When ScNiB$_4$ (space group Pbam, No. 55) (r2SCAN-relaxed structure, c < a < b) is calculated with HSE06 + Boltzmann transport with a constant relaxation time (remark: the same calculation in r2SCAN missed its lab check on Hall coefficients for a constant mean free path; the mean Hall coefficient's sign depends on the scattering that is assumed; so anisotropic that a polycrystal's value can lie far from the mean), the 295 K ordinary Hall coeff. (low field, B along a, − for electrons, + for holes) is 0.838 ×10⁻¹⁰ m³/C, the weak-field ordinary Hall coefficient at 295 K with the magnetic field along the b axis is 0.125 ×10⁻¹⁰ m³/C, the 295 K low-field ordinary Hall coefficient (B along c, electrons negative, holes positive) is 5.59 ×10⁻¹⁰ m³/C and the directional mean of the ordinary Hall coefficient for ω$_{cτ}$ ≪ 1 at 295 K (R$_H$ < 0 for electrons) is 2.18 ×10⁻¹⁰ m³/C.